the interface of C54-TiSi2(111) on Si(001) by r2SCAN (remark: an idealized interface; this method failed its lab check) => n-type Schottky barrier height 0.34 eV, p-type SBH 0.44 eV
ScCu/InAs(110) by r2SCAN with HSE06 band edges (remark: this method failed its lab check) => n-type Schottky barrier -0.67 eV, p-type Schottky barrier 0.92 eV
I-42d ZnGeP2(110) on Fm-3m Na2O(110) by r2SCAN+rVV10 => ideal work of separation 1.52 J m-2, shortest nearest-neighbor distance across the interface 1.88 Å, interfacial dipole energy 3.44 eV
hexagonal BN(0001) with an orthorhombic NiGe(001) overlayer by r2SCAN+rVV10 (remark: this method failed a lab check: work of separation) => ideal work of separation 0.35 J m-2
Pnma LaScO3(100) on Fm-3m Ir(100) by r2SCAN+rVV10 (remark: this method missed its lab check) => out-of-plane high-frequency dielectric constant of the film 4.65
Zn0.5625Mg0.4375S0.3125Se0.6875/AlP0.6875Sb0.3125 on AlP0.6875Sb0.3125(110) by HSE06+SOC => E$_{v}$(first layer) - E$_{v}$(second layer) -1.376 eV, calculated band gap of the first layer 2.971 eV, calculated band gap of the second layer 1.468 eV
tetragonal CaMoO$_{4}$(001)/rhombohedral Bi$_{2}$GeTe$_{4}$(0001) by r2SCAN+rVV10 with HSE06 band edges => E$_{v}$(film) - E$_{v}$(substrate) -3.07 eV
α-Ti$_{3}$SiC$_{2}$(0001) deposited on zircon-type GdVO$_{4}$(110) by r2SCAN+rVV10 with HSE06 band edges (remark: this method failed a lab check: a barrier's change between two metals on one substrate; 4f levels left out) => n-type Schottky barrier 0.55 eV, p-type Schottky barrier 3.91 eV
tetragonal MoSi$_{2}$(110) deposited on antifluorite K$_{2}$S(111) by r2SCAN+rVV10 with HSE06 band edges (remark: this method failed a lab check: a barrier's change between two metals on one substrate) => n-type Schottky barrier 2.05 eV, p-type Schottky barrier 1.30 eV
chalcopyrite CaGeN$_{2}$(101)/orthorhombic TlI(010) by r2SCAN+rVV10 with HSE06 band edges => E$_{v}$(film) - E$_{v}$(substrate) -0.42 eV
SiO$_{2}$(110) [I-42d] with a hexagonal Al$_{5}$C$_{3}$N(0001) overlayer by r2SCAN+rVV10 => shortest nearest-neighbor distance across the interface 1.74 Å
chalcopyrite CaGeN$_{2}$(001)/hexagonal GaN(11-20) by r2SCAN+rVV10 with HSE06 band edges => E$_{v}$(film) - E$_{v}$(substrate) -0.78 eV, E$_{c}$(film) - E$_{c}$(substrate) 0.03 eV